First-principles data

1. Zn6SSe5 (P3m1), neutral Zn interstitial, 48-atom cell: PBE+D3(BJ) (remark: doubtful) total magnetic moment per cell 0.000 Bohr magnetons
2. Ni2GeSi (P21/m), (001) surface, 17.0 Å film: PET-OMat-S (machine-learned potential) specific surface energy 1.3 J m-2